formula, space group, functional, mean distance d_avg of the 4 nearest atoms from the Mn site [Å]
MnZn2O3, "Cm, monoclinic", GGA-PBEsol, 2.016